DFT results

An ordered monolayer of the carboxylic acid C5H10O2 (R-COOH → RCOO* + H*, R = butyl, H* on a surface anion) on bare monoclinic ZrO2(001) was studied in rev-vdW-DF2 (remark: not checked against measurements; the surface may rebuild to a lower form; a small difference, which magnifies errors; at one density or more, includes a rearrangement of the surface), where its incremental reaction energy per added molecule (2.48 → 3.73 nm⁻², negative if exothermic) equals -2.0 eV.
Within rev-vdW-DF2, an ordered monolayer of the alcohol C10H5F17O (R-OH → RO* + H*, R = 1H,1H,2H,2H-perfluorodecyl, H* on a surface anion) on bare rutile TiO2(110) (remark: not checked against measurements; sensitive to the slab's thickness; a small difference, which magnifies errors) is found to have an incremental reaction energy per added molecule (2.09 → 2.61 nm⁻², negative if exothermic) of -1.2 eV.
Within optB88-vdW on rev-vdW-DF2 geometries, an ordered monolayer of the phosphonic acid C11H25O4P (R-PO(OH)2 → RPO3H* + ½ H2, R = 11-hydroxyundecyl) on unmodified NiAl (110) surface (remark: not checked against measurements; a small difference, which magnifies errors) is found to have an incremental reaction energy per added molecule (3.46 → 4.33 nm⁻², negative if exothermic) of -4.6 eV.
An ordered monolayer of the carboxylic acid C11H5F17O2 (R-COOH → RCOO* + ½ H2, R = 1H,1H,2H,2H-perfluorodecyl) on clean rhodium (111) surface was studied in optB88-vdW on rev-vdW-DF2 geometries (remark: not checked against measurements; a small difference, which magnifies errors), where its incremental reaction energy per added molecule (2.30 → 2.68 nm⁻², negative if exothermic) equals -3.7 eV and its incremental reaction energy per added molecule (2.68 → 3.22 nm⁻², negative if exothermic) equals -1.5 eV.